| crystal | symmetry | system | experimental value | method | remark | result |
|---|---|---|---|---|---|---|
| Sc-Os-Al compound Sc<sub>2</sub>Os<sub>3</sub>Al | #194 | (0001) face | - | DFT-r2SCAN | - | E<sub>vac</sub> − E<sub>F</sub> 3.54 eV |
| Sc<sub>4</sub>GeSi<sub>2</sub>Te | #63 | - | - | r2SCAN+rVV10 | - | E<sub>coh</sub> 5.14 eV atom⁻¹; density of states at the Fermi energy 0.478 per eV per atom |
| samarium silver telluride (SmAgTe<sub>2</sub>) | #14 | - | - | DFT-HSE06 | 4f levels left out | calculated lowest direct bandgap 1.34 eV; bandgap calculated with spin–orbit coupling (SOC) 1.12 eV |
| aluminum telluride (Al<sub>7</sub>Te<sub>10</sub>) | #155 | - | - | a fit to the RPA's screening (on r2SCAN's bands) | - | screening wavenumber 1.13 Å⁻¹ |
| NbPS | #71 | - | density = 5.29 g/cm³ (powder) | DFT-r2SCAN | - | density 5.28 g/cm3; signed distance to the hull of all other phases (positive above) 42 meV/atom; E<sub>coh</sub> 5.22 eV atom⁻¹; density of states at the Fermi energy 0.46 per eV per atom |
| irarsite (IrAsS) | #198 | (100) face | - | the study of adsorption in HSE06+D4 (starting from r2SCAN's structures) | - | HSE06-D4 E<sub>ad</sub> of H -0.65 eV |
| ZrSn(BO<sub>3</sub>)<sub>2</sub> | #148 | - | - | DFT-r2SCAN | - | rigidity modulus 46 GPa; Young's modulus 121 GPa |
| SnO(SO<sub>4</sub>) | #52 | (210) face | - | DFT-r2SCAN | may be polar | surface energy 0.78 J/m² |
| cesium potassium tin oxide (CsKSn<sub>2</sub>O<sub>3</sub>) | #166 | - | - | r2SCAN+rVV10 | - | density 4.68 g/cm3; signed distance to the hull of all other phases (positive above) 42 meV/atom; E<sub>coh</sub> 4.05 eV atom⁻¹ |
| SrCo2F6 | Cm | (001) surface | - | DFT-r2SCAN | - | surface energy 0.55 J/m² |
| LaMn2AsN | Cmcm | - | - | DFT-r2SCAN | - | formation energy -1.02 eV atom⁻¹ |
| Cs<sub>3</sub>Y<sub>6</sub>Sb<sub>2</sub>AsTe<sub>6</sub> | #162 | - | - | r2SCAN+rVV10 | - | density 5.34 g/cm3; signed distance to the hull of all other phases (positive above) 24 meV/atom; E<sub>coh</sub> 4.50 eV atom⁻¹ |
| BaLaInSiO<sub>6</sub> | #216 | - | - | DFT-r2SCAN | - | V/N 12.2 Å^3/atom |
| LiCo<sub>34</sub>BO<sub>36</sub> | #6 | - | - | r2SCAN+U | the magnetic order is undecided | maximum local magnetic moment 2.46 μ_B; magnetisation μ<sub>0M</sub> 0.08 T; energetic preference for ferromagnetism over the lowest-lying alternative ordering -52 meV per magnetic atom |
| Ba3Ta2O8 | R-3m | - | - | DFT-HSE06 | - | calculated lowest direct bandgap 6.11 eV |
| Hf<sub>2</sub>Zr<sub>2</sub>NbC<sub>4</sub>N | #166 | - | - | DFT-r2SCAN | - | formation energy -1.18 eV atom⁻¹ |
| Sr2GeAs4 | I-42d | neutral Sr vacancy | - | DFT-r2SCAN | - | change in total supercell magnetisation on introducing a vacancy 0.00 μ_B |
| calcium gold antimonide (Ca<sub>4</sub>AuSb<sub>2</sub>) | #122 | - | - | DFT-r2SCAN | - | formation energy -1.04 eV atom⁻¹ |
| V-Mo-Ni compound V<sub>5</sub>MoNi<sub>2</sub> | #115 | - | - | DFT-r2SCAN | - | formation energy -0.13 eV atom⁻¹ |
| CaBi4O9 | P2/c | (010) surface | - | HSE06, as a correction to r2SCAN+rVV10 | edges about 1.7 eV higher on a face of like energy | HSE06-calculated ionization energy (IE) 7.93 eV; hybrid-functional (HSE06) electron affinity at the most stable facet 5.78 eV |
| BaCoGeO | #129 | compare: mixture | - | DFT (LDA) | - | calculated Kohn–Sham gap in the local-density approximation (LDA) 0.00 eV |
| MgRuRhIrGeSi | #62 | (001) face | - | DFT-r2SCAN | on (001), O next to Mg and Rh, H to Ir | energy of dissociatively adsorbed H<sub>2</sub>O with adjacent fragments, using the r²SCAN functional -0.99 eV |
| NaLi2VO4 | I-42m | - | - | r2SCAN+U | - | calculated bandgap 4.22 eV |
| SiN | #36 | - | - | DFT-r2SCAN | - | net spin moment 0.00 Bohr magnetons per atom |